LDA predicts that Zr$_{2}$HfTiO$_{8}$ [Immm] has a density of 6.299 g/cm³, a mean distance to the nearest neighbour of 1.998 Å, a lattice constant a of 6.285 Å, a lattice constant b of 6.702 Å, a lattice constant c of 6.719 Å and a mean distance from Ti to its 6 nearest neighbours of 1.970 Å.
PBE predicts that the (10-10) surface of CoF3 [R-3c] (5.9 Å film) (remark: not the ground state) has a mean distance to the nearest neighbour of 1.810 Å, a distance between the film's outermost nuclei of 6.317 Å and a shortest distance between two atoms of 1.733 Å.
r2SCAN predicts that S on the P site (S$_{P}$) (site 2 of 5) in a sheet of Ge$_{5}$SiAsP$_{5}$ (20% S) has a work function of 4.76 eV.
PBE+D3(BJ) predicts that BiSb3SeTe5 [Cm] has a volume of 31.2 Å³/atom.